DFT results

MACE-MPA-0+D3(BJ) (machine-learned potential) predicts that the Se<sub>N</sub> defect (site 6 of 6) in indium gallium aluminum nitride In<sub>2</sub>GaAl<sub>3</sub>N<sub>6</sub> [P3m1, no. 156] (on 1 of 18 sublattice sites) has a ΔE<sub>sub</sub> of 1.34 eV. PBE predicts that the Pb<sub>Hf</sub> defect in TiHfBN [R3m, no. 160] (on 1 of 7 sublattice sites) has a ΔE<sub>sub</sub> of 7.14 eV. rVV10 predicts that the Ta<sub>W</sub> defect in WNbSe<sub>3</sub>Te [P3m1, no. 156] (on 1 of 4 sublattice sites) has a ΔE<sub>sub</sub> of -1.02 eV. PBEsol gives the B<sub>Sn</sub> defect in rutile tin dioxide (on 1 of 8 sublattice sites) a ΔE<sub>sub</sub> of 2.69 eV. PBE predicts that Pb substituting for Al in Ti2AlN [P63/mmc] (1 in 8) has a ΔE<sub>sub</sub> of 1.11 eV. r2SCAN gives the Ag<sub>Hg</sub> defect in CsCl-type HgLi (on 1 of 16 sublattice sites) (remark: doubtful) a ΔE<sub>sub</sub> of 0.35 eV. PBEsol predicts that the W<sub>Nb</sub> defect (site 1 of 2) in NbSiC<sub>2</sub> [P3m1, no. 156] (on 1 of 8 sublattice sites) has a ΔE<sub>sub</sub> of 0.62 eV. PBE predicts that Sn substituting for Ge in Pd4GeSi3 [R3] (1 in 4) has a ΔE<sub>sub</sub> of 0.26 eV. PBE+D3(BJ) predicts that vanadium replacing tantalum in tantalum tungsten sulfide TaWS<sub>4</sub> [P-6m2, no. 187] (on 1 of 4 sublattice sites) has a ΔE<sub>sub</sub> of 0.51 eV. RPBE+D3 predicts that the Ge<sub>Al</sub> defect in 2H-aluminum phosphide (on 1 of 18 sublattice sites) (remark: doubtful: it includes the strain energy of another functional's geometry) has a ΔE<sub>sub</sub> of 1.83 eV. PBEsol gives the Al<sub>Sn</sub> defect (next to 3 Ge and 1 Si) in Sn<sub>2</sub>SiGe<sub>3</sub> [P3m1, no. 156] (on 1 of 8 sublattice sites) a ΔE<sub>sub</sub> of 0.05 eV. SevenNet-0+D3(BJ) (machine-learned potential) predicts that the In<sub>Si</sub> defect in SiC (silicon carbide) [I-4m2, no. 119] ((001)-oriented, in-plane biaxial strain of +0.5%, 1 of 16 sites doped) has a ΔE<sub>sub</sub> of 3.52 eV. PBE predicts that Ta substituting for Zr in Ba2ZrTiO6 [Fm-3m] (1 in 4) (remark: doubtful) has a ΔE<sub>sub</sub> of 1.52 eV. AM05 gives Ni substituting for Si (site 3 of 3) in ZrTi3Si4 [Cmc21] (1 in 16) (remark: doubtful: it includes the strain energy of another functional's geometry) a ΔE<sub>sub</sub> of 0.98 eV. PBEsol gives the Al<sub>Ge</sub> defect (site 1 of 7) in ordered Sn<sub>0.25</sub>Ge<sub>1.75</sub>C [Cm, no. 8] (on 1 of 21 sublattice sites) a ΔE<sub>sub</sub> of -1.04 eV. PBEsol+D3 gives the Se<sub>S</sub> defect in Ga<sub>2</sub>CS [R3m, no. 160] (on 1 of 7 sublattice sites) (remark: doubtful: it includes the strain energy of another functional's geometry) a ΔE<sub>sub</sub> of 0.66 eV. LDA predicts that the Sb<sub>Se</sub> defect (site 1 of 2) in Hg<sub>3</sub>Cd<sub>3</sub>Se<sub>2</sub>Te<sub>4</sub> [P1, no. 1] (on 1 of 4 sublattice sites) (remark: doubtful: it includes the strain energy of another functional's geometry) has a ΔE<sub>sub</sub> of 1.47 eV. MACE-MPA-0 (machine-learned potential) predicts that Sb substituting for Sn (site 1 of 2) in MgZnSn4O10 [Amm2] (1 in 12) has a ΔE<sub>sub</sub> of 0.94 eV. PW91 gives the As<sub>O</sub> defect in β-TaNO [P2<sub>1</sub>/c, no. 14] (on 1 of 8 sublattice sites) (remark: doubtful: it includes the strain energy of another functional's geometry) a ΔE<sub>sub</sub> of 8.47 eV. LAK predicts that the Sn<sub>Ga</sub> defect (site 2 of 2) in gallium aluminum phosphide Ga<sub>2</sub>AlP<sub>3</sub> [P3m1, no. 156] (on 1 of 8 sublattice sites) (remark: doubtful: it includes the strain energy of another functional's geometry) has a ΔE<sub>sub</sub> of 2.43 eV. AM05 gives the Hg<sub>Al</sub> defect in AlB<sub>2</sub>P<sub>3</sub> [Cmc2<sub>1</sub>, no. 36] (on 1 of 12 sublattice sites) (remark: doubtful: it includes the strain energy of another functional's geometry) a ΔE<sub>sub</sub> of 2.09 eV. LDA gives the C<sub>N</sub> defect in CuAu-ordered Al<sub>0.5</sub>Ga<sub>0.5</sub>N (on 1 of 16 sublattice sites) a ΔE<sub>sub</sub> of 4.93 eV. PBE+D3(BJ) gives the Hg<sub>In</sub> defect (site 1 of 3) in ordered In<sub>0.5</sub>Ga<sub>0.5</sub>Sb [P1, no. 1] (on 1 of 6 sublattice sites) (remark: doubtful: it includes the strain energy of another functional's geometry) a ΔE<sub>sub</sub> of 0.70 eV. PBE gives W substituting for Zr in HfZrTiN3 [P3m1] (1 in 4) (remark: doubtful: it includes the strain energy of another functional's geometry) a ΔE<sub>sub</sub> of 3.70 eV.